{"compound": "V adatom on bare TiN(111), Ti-terminated", "method": "transition-state theory on r²SCAN+rVV10 with rev-vdW-DF2's prefactor", "remark": "this method missed its lab check on barriers; the program warned about an electronic state; the slab's magnetism may be an artefact; only a scale, as the barrier is under 3 kT", "rate per path of hopping in the easiest direction (250 °C) [s⁻¹]": 1.3e+11, "rate per path of hopping in the easiest direction (400 °C) [s⁻¹]": 2.4e+11}